Calculated properties

HISS gives interstitial H near the a-ZrO₂/a-Al₂O₃ interface (host a-Al₂O₃, depth from interface 1: 2.2 Å, bonded neighbors: 1 O at q = +1, 1 Al at q = -1) (remark: one site in one model; shallow levels aren't counted) a stable charge with the Fermi level at the VBM of amorphous ZrO2 of 1 e and a stable charge with the Fermi level at the CBM of amorphous ZrO2 of -1 e.